Crystal, Symmetry, Case, Functional, Volume [Å³ per atom]
PtCu2In, P4/mmm, -, DFT-PBEsol, 14.4
Al1 Ba1 Ga2 Zn1, No. 119, -2% uniaxial deformation along [001], DFT-r2SCAN, 21.9
As1 Bi1 Ga2, No. 122, -, PET-OMAD-S (machine-learned potential), 26.8
Co1 Si3 Ta8, No. 89, -, OFR2, 15.7